DFT (LDA) predicts that CuMgSe2 (P-6m2, hexagonal) has a ΔHf of -0.55 eV atom⁻¹.
r2SCAN+D3(BJ) gives AuCuRb2C4 (P4/mmm, tetragonal) a ΔHf of 0.20 eV atom⁻¹.
r2SCAN+SOC predicts that Bi2ZnHf6 (P-62m, hexagonal) has a ΔHf of -0.22 eV atom⁻¹.
PET-OMat-S (machine-learned potential) predicts that Al2CuCo2Ti (Amm2, orthorhombic) has a ΔHf of -0.43 eV atom⁻¹.